Calculated properties

* C11b Zr<sub>2</sub>Pd: DFT-PBEsol (remark: without LO-TO splitting) highest phonon wavenumber at q = 0 (without LO–TO splitting) 228 cm⁻¹